[r²SCAN ΔSCF on r²SCAN+rVV10 geometries] (0001)-oriented α-Al2O3 with its surface hydroxylated to 15.3 bridging OH per nm², surface O atom (bonded to H and 2 Al, and to Ti of the adsorbate; donating 2 H bonds to O; level with the adsorbate-free surface's top heavy atom; one of 3 alike) beside intact adsorbed TiBr4, adsorbate coverage of 0.73 per nm² (remark: its lab check passed, but had no case like this): O 1s core ionization energy (relative to the vacuum level of the surface with no adsorbate, calibrated using one experimental peak) = 535.98 eV, O 1s chemical shift referenced to the substrate's own O 1s line = 1.74 eV, ΔBE_initial(O 1s) vs. substrate peak = 1.60 eV, final-state relaxation term in BE(O 1s) − BE(substrate O 1s) = 0.14 eV
[r²SCAN ΔSCF on r²SCAN+rVV10 geometries] amorphous SiO2 with 2.1 OSiMe3 and 2.1 OH per nm², surface O atom (bonded to H and Si; donating an H bond to O; 3.2 Å below the surface's top heavy atom; one of 2 alike) (remark: its lab check passed, but had no case like this; one small patch, and a learned potential made the glass; the surface is metastable, as it has a lower form): O 1s core ionization energy (vacuum-level reference, calibrated using one measured peak) = 537.10 eV, O 1s chemical shift referenced to the substrate's own O 1s line = -0.48 eV, ΔBE_initial(O 1s) vs. substrate peak = -0.90 eV, final-state relaxation term in BE(O 1s) − BE(substrate O 1s) = 0.42 eV
[r²SCAN ΔSCF on r²SCAN+rVV10 geometries] hydroxylated monoclinic HfO2 (-111) facet with 2.3 terminal OH and 2.3 μ-OH groups per nm², surface O atom (bonded to H and Hf, and to Hf of the adsorbate; 0.1 Å above the adsorbate-free surface's top heavy atom) beside the adsorbed product of the step O-H* + HfBr4 → O-HfBr3* + HBr, adsorbate coverage of 0.76 per nm² (remark: its lab check passed, but had no case like this; the product may have lower forms): O 1s core ionization energy (relative to the vacuum level of the surface with no adsorbate, calibrated using one experimental peak) = 537.15 eV, O 1s chemical shift referenced to the substrate's own O 1s line = 1.95 eV, ΔBE_initial(O 1s) vs. substrate peak = 1.01 eV, final-state relaxation term in BE(O 1s) − BE(substrate O 1s) = 0.94 eV
[PBEsol ΔSCF on r²SCAN+rVV10 geometries] pristine p(2×2)-reconstructed Si(100) with buckled dimers, O atom (in C4H10AlO; bonded to C and Al, and to Si of the surface) of reacted AlMe2(OiPr) (split into C4H10AlO (on Si) and CH3 (on Si)), adsorbate coverage of 0.85 per nm² (remark: its lab check passed, but had no case like this; other products may be lower): O 1s core ionization energy (relative to the vacuum level of the surface with no adsorbate, calibrated using one experimental peak) = 538.15 eV
[HSE06 ΔSCF] Al2O3/Al0.25Ga0.75N(0001) interface, mean line of the regular O atoms inside the amorphous Al2O3 in a stack (remark: one small model of the interface; the glass has partly ordered): O 1s binding energy relative to the Al0.25Ga0.75N VBM, calibrated to one measured peak = 528.96 eV
[RPBE ΔSCF on r²SCAN+rVV10 geometries] Mo(110) with half a monolayer of O adsorbed at three-fold hollows in a (2×1) pattern, surface O atom (bonded to 3 Mo, and to Si of the adsorbate; 0.1 Å above the adsorbate-free surface's top heavy atom) beside intact adsorbed SiF4, adsorbate coverage of 0.89 per nm² (remark: its lab check passed, but had no case like this; partly dissociated, with a bond stretched by over 18%; at best metastable, as a reacted form is lower): Fermi-referenced O 1s XPS binding energy calibrated to a single measured peak = 531.48 eV
[r²SCAN ΔSCF on r²SCAN+rVV10 geometries] (2×2)-O/Ru(0001) (0.25 ML, hcp hollow), surface O atom (bonded to 3 Ru, and to B of the adsorbate; 0.1 Å above the adsorbate-free surface's top heavy atom) beside intact adsorbed BF3, adsorbate coverage of 0.99 per nm² (remark: its lab check passed, but had no case like this): Fermi-referenced O 1s XPS binding energy calibrated to a single measured peak = 530.74 eV
[HSE06 ΔSCF on r²SCAN+rVV10 geometries] pristine (-111) facet of m-ZrO2, surface O atom (bonded to 3 Zr, and to Hf of the adsorbate; 0.4 Å below the adsorbate-free surface's top heavy atom) beside intact adsorbed HfCl4, adsorbate coverage of 0.75 per nm² (remark: its lab check passed, but had no case like this; partly dissociated, with a bond stretched by over 18%): O 1s core ionization energy (relative to the vacuum level of the surface with no adsorbate, calibrated using one experimental peak) = 535.43 eV, O 1s chemical shift referenced to the substrate's own O 1s line = 0.25 eV
[r²SCAN ΔSCF on r²SCAN+rVV10 geometries] amorphous InGaZnO4 with 6.9 OH per nm², surface O atom (bonded to H, Zn and Ga; donating an H bond to Br; 0.5 Å below the adsorbate-free surface's top heavy atom) beside reacted HBr (split into Br (on Ga) and H (on O)), coverage 0.86 per nm² (remark: its lab check passed, but had no case like this; one small patch, and a learned potential made the glass; the surface is metastable, as it has a lower form; other products may be lower): O 1s core ionization energy (relative to the vacuum level of the surface with no adsorbate, calibrated using one experimental peak) = 536.54 eV, O 1s chemical shift referenced to the substrate's own O 1s line = 1.99 eV, ΔBE_initial(O 1s) vs. substrate peak = 0.70 eV, final-state relaxation term in BE(O 1s) − BE(substrate O 1s) = 1.29 eV